* monoclinic Y2Sc2AlIn3N8 in P2, [001] axis strained uniaxially by +0.75%: B3LYP theoretical Eg 2.50 eV